Within DFT-PBEsol, a Zr<sub>Nb</sub> center in L21 NbRu<sub>2</sub>Al (1-in-8 replacement) is found to have an electronic density of states near the Fermi level (within about 0.4 eV) of 0.279 states/eV per atom.
A Zn<sub>Al</sub> center in YAlC in Cmcm, no. 63 (1-in-12 replacement) was studied in r²SCAN+SOC (remark: doubtful: it includes the strain energy of another functional's geometry), where its substitution energy E<sub>sub</sub> equals 0.66 eV.
Within DFT-r2SCAN, Fe<sub>2</sub>SN<sub>3</sub> in Pm, no. 6 (remark: doubtful: the cell isn't fully relaxed) is found to have an incompressibility of 184 GPa.
Within MACE-MPA-0 (machine-learned potential), a neutral V<sub>Te</sub> center (site 2 of 2) in Mg<sub>2</sub>Cd<sub>2</sub>SeTe<sub>3</sub> in Pmm2, no. 25 (relative to the pure elements, supercell of 32 atoms) is found to have a defect formation enthalpy ΔH<sub>f</sub> of 2.78 eV.
Within DFT-HSE06, the (0001) surface of RbMo3Se3 in P63/m (4.5 Å film) is found to have a calculated electronic band gap of 0.68 eV.
NbMo4 in I4/m was studied in HISS, where its calculated electronic band gap equals 0.00 eV.
Within PBEsol+DMFT, a neutral V<sub>Te</sub> center in NiTeS<sub>2</sub> in R-3m, no. 166 (28 atoms per supercell) is found to have a maximum long-time d-shell magnetic moment in the paramagnetic phase of 0.276 μ_B and a maximum instantaneous local moment of a d shell of 1.139 μ_B.
A neutral V<sub>Cu</sub> center in Ca<sub>3</sub>Cu<sub>2</sub>Zn<sub>2</sub>Sb<sub>4</sub> in P-3m1, no. 164 (44 atoms per supercell) was studied in r²SCAN+D3(BJ), where its electronic density of states near the Fermi level (within about 0.4 eV) equals 0.101 states/eV per atom.
Within DFT (LDA), a sheet of VSe<sub>2</sub> (vanadium diselenide) in R3m, no. 160 (3L) is found to have a magnetization M of 0.27 μB per atom.
Within DFT-PBEsol, a (010)-oriented surface of TaSn<sub>2</sub> in Fddd, no. 70 (4.9-Å-thick slab) is found to have a surface energy of 1.29 J/m2.
Ni<sub>2</sub>BiSbP<sub>2</sub> in P2<sub>1</sub>, no. 4 was studied in DFT-PBEsol, where its calculated electronic band gap equals 0.00 eV.
Within DFT (LDA), a Pb<sub>Sn</sub> center (4-fold site) in Ca<sub>2</sub>Rh<sub>4</sub>GaSn<sub>3</sub> in C222, no. 21 (1-in-9 replacement) is found to have an electronic density of states near the Fermi level (within about 0.4 eV) of 0.510 states/eV per atom.
Within vdW-DF, a Ge<sub>W</sub> center in D019 WIr<sub>3</sub> in P6<sub>3</sub>/mmc, no. 194 (1-in-6 replacement) is found to have an electronic density of states near the Fermi level (within about 0.4 eV) of 0.517 states/eV per atom.
CuAl<sub>4</sub> in I4/mmm, no. 139 was studied in PET-MAD-S 1.6 (machine-learned potential), where its E<sub>form</sub> equals -0.08 eV atom⁻¹.
A (010)-oriented surface of Zr<sub>4</sub>Ta<sub>2</sub>C<sub>5</sub> in C2/m, no. 12 (9.7-Å-thick slab) was studied in MS0, where its electronic density of states near the Fermi level (within about 0.2 eV) equals 0.580 states/eV per atom.
A Sb<sub>Te</sub> center (next to 2 Pb and 4 Sn) in PbSn<sub>3</sub>Te<sub>4</sub> in Cmmm, no. 65 (1-in-16 replacement) was studied in rev-vdW-DF2, where its substitution energy E<sub>sub</sub> equals 0.96 eV.